Calculated properties

formula & space group & method & formation energy per atom [eV per atom] \\
\hline
HfSnF$_{6}$ & C2/m & r²SCAN+rVV10 & -3.40 \\